{"formula": "Pca21-phase HfO2 with silicon on 3.12% of its cation sites and charge-uncompensated vacancies on 1.56% of its O sites", "case": "stress-free, one quasi-random Hf31SiO63 cell, uniform polarization reversal with the polar and spacer layers swapping roles", "xc": "LDA", "remark": "the same calculation in r2SCAN+rVV10 missed its lab check; another path to the same state is lower; real films switch at far lower fields", "intrinsic coercive field from the path's steepest slope (forward) [MV/cm]": 21.3, "intrinsic coercive field from the path's steepest slope (backward) [MV/cm]": 13.4}
{"formula": "InGaZnO4", "sg": "P2/m", "case": "N on O's site next to a vacancy of In, Ga and Zn ordered in rows, charge +2, on the In site with 6 O at 2.15 to 2.21 Å and the O site with 1 Ga at 1.94 Å and 3 In at 2.21 to 2.23 Å", "xc": "r²SCAN", "remark": "such values missed their lab check", "initial-state O 1s binding-energy shift from the perfect crystal (one atom 1.5 Å from the defect's centre) [eV]": 3.48, "initial-state O 1s binding-energy shift from the perfect crystal (one atom 1.9 Å from the defect's centre) [eV]": 3.31, "initial-state O 1s binding-energy shift from the perfect crystal (one atom 2.7 Å from the defect's centre) [eV]": -0.38, "initial-state O 1s binding-energy shift from the perfect crystal (one atom 2.8 Å from the defect's centre, the lower in value of 2 sorts there) [eV]": -0.70, "initial-state O 1s binding-energy shift from the perfect crystal (one atom 2.8 Å from the defect's centre, the higher in value of 2 sorts there) [eV]": 0.80, "initial-state O 1s binding-energy shift from the perfect crystal (one atom 3.1 Å from the defect's centre) [eV]": 1.08}
{"formula": "gaseous ZrF4(NH3)", "case": "name: amminetetrafluorozirconium", "xc": "ωB97M-V//ωB97X-D3(BJ)", "remark": "not checked against measurements; the ion is at best metastable; a dipole-bound anion wouldn't show in this basis", "adiabatic electron affinity [eV]": -0.09}
{"formula": "elementary step Mo(NH3)F5* → Mo(NH3)F4* + F* on β-Mo2N(001) (Mo/N termination)", "xc": "RPBE//rev-vdW-DF2", "activation barrier from the adsorbed reactant [eV]": 0.02}
{"formula": "a free-standing (001) film of 8 cation layers cut from polar orthorhombic (Pca21) Hf0.5Zr0.5O2", "case": "polar axis c, Hf and Zr in alternate planes, 1×2 cell, with 1 × (O²⁻ added on the positive face and O²⁻ taken off on the negative face) per 53 Å² cell", "xc": "r2SCAN+rVV10", "remark": "not checked against measurements", "mean bond length of O bound to 2 cations (at the polarization's negative face) [Å]": 2.01, "mean Bader charge of O bound to 2 cations (at the polarization's negative face) [e]": -1.25, "mean bond length of O bound to 3 cations (at the polarization's negative face) [Å]": 2.16, "mean Bader charge of O bound to 3 cations (at the polarization's negative face) [e]": -1.34, "mean bond length of O bound to 4 cations (at the polarization's negative face) [Å]": 2.22, "mean Bader charge of O bound to 4 cations (at the polarization's negative face) [e]": -1.38}
{"formula": "HF2⁻ attack on a Si(OH)3-OSiH3 cluster representing SiO2 with Si–O bond rupture in aqueous medium", "case": "2 further explicit waters, etchant at 1 mol/L, associative path", "xc": "DLPNO-CCSD(T)/CBS//B3LYP-D4 plus ωB97M-V/SMD solvation", "remark": "this method missed its lab check; the change with temperature is unreliable", "log10 of the Eyring rate per bond in s⁻¹ (80 °C, 1 mol/L of etchant)": 4.7}
{"formula": "process e⁻ + GaBr3(CO) → GaBr3⁻ + CO (DEA, gas phase)", "xc": "CCSD(T)//ωB97X-D3(BJ)", "remark": "not checked against measurements", "thermochemical threshold energy at 0 K [eV]": -1.73}
{"formula": "InP (indium phosphide)", "case": "substitutional Cl impurity at the P site (Cl(P)), in its lowest form at each charge", "xc": "r²SCAN", "relaxation volume (charge +2, Fermi level at the valence band top) [Å³]": 15.5, "relaxation volume (charge +2, Fermi level at the conduction band bottom) [Å³]": 42.8, "slope of the formation energy with tensile biaxial strain in the (001) plane (charge +2, Fermi level at the valence band top) [meV/%]": -60, "slope of the formation energy with tensile strain under uniaxial stress along [110] (charge +2, Fermi level at the valence band top) [meV/%]": -30}
{"formula": "clean (110) surface of molybdenum", "case": "C atom (in C3H9Si; bonded to 3 H and Si) of reacted SiMe3Cl (split into C3H9Si (on Mo) and Cl (on Mo)), coverage 0.89 per nm²", "xc": "r2SCAN ΔSCF on r2SCAN+rVV10 geometries", "remark": "not checked against measurements; other products may be lower", "core-level C 1s binding-energy shift (relative to C bonded to 3 H and Si in gaseous SiMe3Cl, after adding the adsorbate-free surface's work function) [eV]": -1.70, "initial-state part of the C 1s shift (relative to C bonded to 3 H and Si in gaseous SiMe3Cl, after adding the adsorbate-free surface's work function) [eV]": 0.64, "final-state (screening) part of the C 1s shift (relative to C bonded to 3 H and Si in gaseous SiMe3Cl, after adding the adsorbate-free surface's work function) [eV]": -2.34}
{"formula": "Ti(NH3)Br2 adsorbed on N/Ti-terminated TiN(100)", "xc": "RPBE//rev-vdW-DF2", "remark": "the same calculation in rev-vdW-DF2 missed its lab check", "formation energy (against Ti(s), HBr(g), NH3(g) and H2(g)) [eV]": -3.37}
{"formula": "pair of neutral H and I atoms in vacuum", "case": "lowest electronic state found, spin-unrestricted", "xc": "scalar-relativistic r2SCAN", "expectation value of S² (0.25 Å apart)": 0.00, "expectation value of S² (0.3 Å apart)": 0.00, "expectation value of S² (0.35 Å apart)": 0.00, "expectation value of S² (0.4 Å apart)": 0.00, "expectation value of S² (0.45 Å apart)": 0.00, "expectation value of S² (0.5 Å apart)": 0.00}
{"formula": "gas-phase dissociative ionization e⁻ + Zr(CH2tBu)Cl3 → ZrCl3 + CH2tBu⁺ (rearranged) + 2 e⁻", "xc": "B2GP-PLYP-D3(BJ)//ωB97X-D3(BJ)", "remark": "not checked against measurements", "thermochemical threshold energy at 0 K [eV]": 9.41}
{"formula": "Sn_Ta in a-Ta4N5", "case": "mean over sites", "xc": "r²SCAN", "remark": "not checked against measurements; a learned potential made the glass; sites were chosen for an easy hop of the host's atom", "barrier to hop into a neighbouring Ta vacancy [eV]": 1.00}
{"formula": "one Mg atom on free-standing monolayer 1T-TiS2 with two S vacancies, one in each face and as close as they can be", "xc": "HSE06+rVV10 on r2SCAN+rVV10 geometries", "remark": "the same calculation in r2SCAN+rVV10 missed its lab check; the empty opening is metastable", "binding energy (at its deepest site, against the free atom, positive if bound) [eV]": 2.19, "energy relative to the free atom (at the transition state for passing through) [eV]": -0.95, "energy relative to an adatom on the pristine sheet (at its deepest site) [eV]": 0.15, "energy relative to an adatom on the pristine sheet (at the transition state for passing through) [eV]": 1.39}
{"formula": "cleavage of one H atom from adsorbed CH3CH2CH2CH to form CH3CH2CH2C* and H* on the Sc/Si termination of ScSi(010) (axes chosen so that c < a < b)", "xc": "r2SCAN+rVV10//rev-vdW-DF2", "remark": "not checked against measurements; the program warned about an electronic state", "reaction energy (each species adsorbed separately) [eV]": -0.17}
{"formula": "Ruddlesden-Popper Sr3Hf2O7", "case": "(001) film at 0% biaxial strain, space group Cmc21, the ideal Ruddlesden-Popper cell's axes a ≤ b, single domain at 0 K and fixed strain", "xc": "LDA", "remark": "not checked against measurements", "permittivity between fields of ±1 MV/cm (normal to the film)": 17.0, "polarization induced by 1 MV/cm (normal to the film) [μC/cm²]": 1.41, "energy density stored at 1 MV/cm (normal to the film) [J/cm³]": 0.71}
{"formula": "amorphous GaZnO_x (Ga/Zn = 1/2)", "case": "O atom (neighbours Ga at 1.87 Å (which has 4 O), Ga at 1.89 Å (4 O), Ga at 2.00 Å (4 O); 2.35 Å from the defect) at an O vacancy (charge +1; the missing O was bonded to 1 Ga and 2 Zn; nearest metals Ga at 1.7 Å, Zn at 1.9 Å, Zn at 2.3 Å, Ga at 3.0 Å and Ga at 3.5 Å)", "xc": "HSE06 on r2SCAN geometries", "remark": "a learned potential made the glass; this form is never the stable one in HSE06", "net s spin on the atom (in its PAW sphere) [electrons]": 0.010, "net p spin on the atom (in its PAW sphere) [electrons]": 0.078}
{"formula": "interstitial H in amorphous In-Ga-Zn oxide (In:Ga:Zn = 1:1:4)", "case": "156-atom sample no. 1, Fermi level at the conduction band minimum, against ½H2", "xc": "DD-PBE0", "remark": "a learned potential made the glass; not checked against measurements", "formation energy at the most stable site (charge +1) [eV]": -0.54, "formation energy at the most stable site (charge -1, counting only the hydride at -1) [eV]": 0.47, "formation energy at the most stable site (charge -1, as a hydroxyl beside two trapped electrons) [eV]": -0.34}
{"formula": "gas-phase reaction Ru(CO)4(PF3) → Ru(CO)3(PF3) + CO", "xc": "a collision-limit estimate on ωB97M(2)//PBE0-D3(BJ)", "remark": "not checked against measurements", "log10 of an upper bound on the high-pressure rate constant in s⁻¹ (200 °C)": 1.3, "log10 of an upper bound on the high-pressure rate constant in s⁻¹ (300 °C)": 4.1, "log10 of an upper bound on the high-pressure rate constant in s⁻¹ (400 °C)": 6.1}
{"formula": "SiHI2 on CsCl-type RuSi(110) terminated by both Ru and Si", "xc": "RPBE//rev-vdW-DF2", "remark": "the same calculation in rev-vdW-DF2 missed its lab check", "formation energy (against HI(g), SiH4(g) and H2(g)) [eV]": -2.15}
{"formula": "beta-silicon nitride", "case": "substitutional C impurity at the N site (C(N)), charge +1, on the N site with 3 Si at 1.73 Å, atom: C with 1 N at 1.73 Å and 3 Si at 1.90 Å, part of the defect", "xc": "HSE06 ΔSCF on r2SCAN geometries", "remark": "such values missed their lab check", "core-level C 1s binding-energy shift (relative to C on Si's site at charge 0) [eV]": -4.50}
{"formula": "Au on Pt's site beside a vacancy of Se in free-standing monolayer 1T-PtSe2", "xc": "dielectric-dependent range-separated hybrid r2SCAN", "remark": "an unsure charge correction; such values missed their lab check", "transition level above valence band (+2/+1) [eV]": -0.25, "transition level below conduction band (+2/+1) [eV]": 2.72, "transition level relative to the vacuum level (+2/+1) [eV]": -6.69}
{"formula": "amorphous In-Zn oxide (In:Zn = 1:2)", "case": "O atom (of a hydroxyl; neighbours Zn at 2.03 Å (which has 4 O), In at 2.20 Å (6 O); H at 0.985 Å; 0.99 Å from the defect) at interstitial H (charge -1; as a hydroxyl; nearest metals Zn at 2.4 Å, In at 2.4 Å, In at 2.8 Å, Zn at 3.0 Å and In at 3.0 Å)", "xc": "HSE06 ΔSCF on r2SCAN geometries", "remark": "a learned potential made the glass; it may ionize in a larger cell; metals trap two of the electrons, and in HSE06 such forms are almost never as stable as charge +1; without the cell's charged background, about 0.2 eV higher per unit of positive charge", "core-level O 1s binding-energy shift (relative to its element's mean in the defect-free film) [eV]": 0.55}
{"formula": "bcc Mo(110) / about 7 Å of melt-quenched MoO2 / hcp Ru(0001) junction", "case": "the lowest in energy of 3 small samples, listed from the bottom up, matched at 14:15 surface cells, strained by up to 1.4%, each crystal's close-packed rows turned from the last one's by 11°", "xc": "LDA + Landauer transport", "remark": "the same calculation in r2SCAN missed its lab check on sharp joins of pure metals; a learned potential made the glass; the film has reacted with the leads; its magnetic state is unsure", "specific resistance [fΩ m²]": 4.66, "mean electron reflection probability (incident from the lower Mo) [%]": 84.9, "mean electron reflection probability (incident from the upper Ru) [%]": 88.8, "Landauer conductance per area [×10¹⁵ S/m²]": 0.1865}